Computed values

Compound & Space group & Functional & Result \\
\hline
Ba$_3$RhAg & P2$_1$/m & r²SCAN & electrons per atom (filled shells, Ba 5p) 6.0; band centre from the Fermi level (filled shells, Ba 5p) -14.02 eV; electrons per atom (filled shells, Rh 4d) 9.1; band centre from the Fermi level (filled shells, Rh 4d) -1.77 eV; electrons per atom (filled shells, Ag 4d) 9.9; band centre from the Fermi level (filled shells, Ag 4d) -4.77 eV \\
C$_8$H$_{14}$Br$_2$N$_2$O$_2$ & P2$_1$/c & r2SCAN+rVV10 & electrons per atom (filled shells, C 2p) 2.7; band centre from the valence band top (filled shells, C 2p) -4.60 eV; electrons per atom (filled shells, H 1s) 0.7; band centre from the valence band top (filled shells, H 1s) -5.05 eV; electrons per atom (filled shells, O 2p) 4.7; band centre from the valence band top (filled shells, O 2p) -2.49 eV \\
LiSr2YTe4 & P2/m & r2SCAN+rVV10 & electrons per atom (filled shells, Y 4d) 1.8; electrons per atom (filled shells, Te 5s) 1.8; band centre from the valence band top (filled shells, Te 5s) -10.14 eV; electrons per atom (filled shells, Te 5p) 5.1; band centre from the valence band top (filled shells, Te 5p) -1.71 eV \\
CrVO4-type indium phosphate & Cmcm & r²SCAN & electrons per atom (filled shells, O 2p) 5.0; band centre from the valence band top (filled shells, O 2p) -2.59 eV \\
TaCoRhPd & Pmmm & r²SCAN & electrons per atom (filled shells, Ta 5d) 3.8; band centre from the Fermi level (filled shells, Ta 5d) -3.46 eV; electrons per atom (filled shells, Co 3d) 7.8; band centre from the Fermi level (filled shells, Co 3d) -2.17 eV; electrons per atom (filled shells, Rh 4d) 8.3; band centre from the Fermi level (filled shells, Rh 4d) -3.27 eV \\
C11H17ClO3Pd & P-1 & r2SCAN+rVV10 & electrons per atom (filled shells, Pd 4d) 8.8; band centre from the valence band top (filled shells, Pd 4d) -1.57 eV; electrons per atom (filled shells, H 1s) 0.7; band centre from the valence band top (filled shells, H 1s) -5.28 eV; electrons per atom (filled shells, C 2p) 2.9; band centre from the valence band top (filled shells, C 2p) -4.70 eV \\
Y$_2$FeGa$_8$ & P4/mmm & r²SCAN & electrons per atom (filled shells, Y 4d) 2.5; band centre from the Fermi level (filled shells, Y 4d) -2.80 eV; electrons per atom (filled shells, Fe 3d) 6.9; band centre from the Fermi level (filled shells, Fe 3d) -2.34 eV; electrons per atom (filled shells, Ga 4s) 1.1; band centre from the Fermi level (filled shells, Ga 4s) -6.37 eV \\
Ba$_2$SrTeO$_6$ & C2/m & r²SCAN & electrons per atom (filled shells, Ba 5p) 5.9; band centre from the valence band top (filled shells, Ba 5p) -10.73 eV; electrons per atom (filled shells, Te 5s) 0.7; band centre from the valence band top (filled shells, Te 5s) -8.36 eV; electrons per atom (filled shells, Te 5p) 1.2; band centre from the valence band top (filled shells, Te 5p) -4.50 eV \\
NbAl$_{10}$ & Fd$\bar{3}$m & r²SCAN & electrons per atom (filled shells, Nb 4d) 5.0; band centre from the Fermi level (filled shells, Nb 4d) -2.69 eV; electrons per atom (filled shells, Al 3p) 2.0; band centre from the Fermi level (filled shells, Al 3p) -3.94 eV \\
La$_4$IrAsS$_2$ & P2/m & r2SCAN+rVV10 & electrons per atom (filled shells, As 4s) 1.4; band centre from the Fermi level (filled shells, As 4s) -10.41 eV; electrons per atom (filled shells, As 4p) 3.7; band centre from the Fermi level (filled shells, As 4p) -2.40 eV; electrons per atom (filled shells, S 3p) 4.6; band centre from the Fermi level (filled shells, S 3p) -4.24 eV \\
MgZr6Bi2 & P-62m & r²SCAN & electrons per atom (filled shells, Zr 4d) 3.2; band centre from the Fermi level (filled shells, Zr 4d) -1.24 eV; electrons per atom (filled shells, Bi 6s) 1.6; band centre from the Fermi level (filled shells, Bi 6s) -11.61 eV; electrons per atom (filled shells, Bi 6p) 3.7; band centre from the Fermi level (filled shells, Bi 6p) -3.35 eV \\
Co$_6$NiRh & Amm2 & r²SCAN & electrons per atom (filled shells, Co 3d) 7.7; band centre from the Fermi level (filled shells, Co 3d) -2.96 eV; electrons per atom (filled shells, Ni 3d) 8.8; band centre from the Fermi level (filled shells, Ni 3d) -2.35 eV; electrons per atom (filled shells, Rh 4d) 8.4; band centre from the Fermi level (filled shells, Rh 4d) -3.31 eV \\
Ca$_3$ZnGe$_5$O$_{14}$ & P321 & r²SCAN & electrons per atom (filled shells, Zn 3d) 9.9; band centre from the valence band top (filled shells, Zn 3d) -3.67 eV; electrons per atom (filled shells, Ge 4s) 0.5; band centre from the valence band top (filled shells, Ge 4s) -7.66 eV; electrons per atom (filled shells, Ge 4p) 1.0; band centre from the valence band top (filled shells, Ge 4p) -4.71 eV \\
La$_4$FeO$_8$ & Cmmm & r2SCAN+U & electrons per atom (filled shells, O 2p) 4.8; band centre from the valence band top (filled shells, O 2p) -1.86 eV \\
Eu3Ga4Ge6 & C2/m & r²SCAN & electrons per atom (filled shells, Ga 4p) 2.0; band centre from the Fermi level (filled shells, Ga 4p) -3.96 eV; electrons per atom (filled shells, Ge 4s) 1.2; band centre from the Fermi level (filled shells, Ge 4s) -8.99 eV; electrons per atom (filled shells, Ge 4p) 2.8; band centre from the Fermi level (filled shells, Ge 4p) -3.24 eV \\
FeAl$_2$SnO$_6$ & P1 & r2SCAN+U & electrons per atom (filled shells, Fe 3d) 6.2; band centre from the valence band top (filled shells, Fe 3d) -3.35 eV; electrons per atom (filled shells, Al 3p) 0.7; band centre from the valence band top (filled shells, Al 3p) -5.95 eV; electrons per atom (filled shells, Sn 5s) 0.6; band centre from the valence band top (filled shells, Sn 5s) -8.41 eV \\
C$_4$H$_{10}$ClNO$_3$ & P2$_1$ & r2SCAN+rVV10 & electrons per atom (filled shells, C 2p) 2.6; band centre from the valence band top (filled shells, C 2p) -4.83 eV; electrons per atom (filled shells, H 1s) 0.6; band centre from the valence band top (filled shells, H 1s) -5.35 eV; electrons per atom (filled shells, O 2p) 4.6; band centre from the valence band top (filled shells, O 2p) -3.15 eV \\
YFeAl & Imma & r²SCAN & electrons per atom (filled shells, Y 4d) 2.2; band centre from the Fermi level (filled shells, Y 4d) -1.84 eV; electrons per atom (filled shells, Fe 3d) 6.7; band centre from the Fermi level (filled shells, Fe 3d) -2.45 eV; electrons per atom (filled shells, Al 3p) 2.5; band centre from the Fermi level (filled shells, Al 3p) -2.57 eV \\
Ag$_2$PtF$_6$ & R$\bar{3}$ & r2SCAN+rVV10 & electrons per atom (filled shells, Ag 4d) 9.9; band centre from the valence band top (filled shells, Ag 4d) -0.57 eV; electrons per atom (filled shells, Pt 5d) 7.4; band centre from the valence band top (filled shells, Pt 5d) -3.81 eV; electrons per atom (filled shells, F 2p) 5.6; band centre from the valence band top (filled shells, F 2p) -4.20 eV \\
Ti$_4$Nb$_2$C$_3$Sb$_3$ & C2/c & r²SCAN & electrons per atom (filled shells, Sb 5s) 1.6; band centre from the Fermi level (filled shells, Sb 5s) -10.02 eV; electrons per atom (filled shells, Sb 5p) 3.5; band centre from the Fermi level (filled shells, Sb 5p) -3.71 eV \\
La$_2$Ag$_5$Al$_5$ & Pmmm & r²SCAN & electrons per atom (filled shells, Al 3p) 2.4; band centre from the Fermi level (filled shells, Al 3p) -3.06 eV \\
Sr$_2$CuTeS$_5$ & Cmc2$_1$ & r²SCAN & electrons per atom (filled shells, Cu 3d) 9.5; band centre from the valence band top (filled shells, Cu 3d) -2.61 eV; electrons per atom (filled shells, Te 5s) 1.9; band centre from the valence band top (filled shells, Te 5s) -11.61 eV; electrons per atom (filled shells, Te 5p) 3.0; electrons per atom (filled shells, S 3p) 5.0 \\
TlMgMnTe$_3$ & P2$_1$/m & r2SCAN+rVV10 & electrons per atom (filled shells, Tl 6s) 1.9; band centre from the valence band top (filled shells, Tl 6s) -5.08 eV; electrons per atom (filled shells, Tl 6p) 1.1; electrons per atom (filled shells, Mn 3d) 5.4; band centre from the valence band top (filled shells, Mn 3d) -3.41 eV; electrons per atom (filled shells, Te 5s) 1.8 \\
Rb$_2$Na$_2$BaBi$_2$ & R$\bar{3}$m & r2SCAN+rVV10 & electrons per atom (filled shells, Bi 6p) 4.8; band centre from the valence band top (filled shells, Bi 6p) -0.85 eV \\